First-principles data

crystal & case & functional & remark & result \\
\hline
H_i near the a-HfO$_{2}$/1L-MoS$_{2}$ interface & at a depth of 0.4 Å inside the single-layer MoS$_{2}$ measured from interface 2, with 1 O bond(s) in the +1 charge state and 1 Hf bond(s) in the -1 charge state & HISS & one site in one model; one charge is only metastable; the same calculation in HSE06 missed its lab check & transition level above valence band of monolayer MoS2 (+1/0) 4.40 eV; transition level above valence band of monolayer MoS2 (+1/-1) 3.22 eV \\
H_i near the a-SiO$_{2}$/1L-MoS$_{2}$ interface & at a depth of 0.4 Å inside the single-layer MoS$_{2}$ measured from interface 2, with 1 O bond(s) in the +1 charge state and 1 S bond(s) in the -1 charge state & HISS & one site in one model; a metastable level in HSE06; includes a wider rearrangement of the stack; the same calculation in HSE06 missed its lab check & transition level above valence band of monolayer MoS2 (+1/0) 1.96 eV \\
O vacancy near the interface of amorphous Al$_{2}$O$_{3}$ on monolayer MoS$_{2}$ & a-Al$_{2}$O$_{3}$ side, 4.4 Å from interface 1, site with 3 Al nearest neighbors & TASK & one site in one model; one charge is only metastable; not converged with the cell's size; the same calculation in HSE06 missed its lab check & transition level above valence band of monolayer MoS2 (+1/0) 2.56 eV \\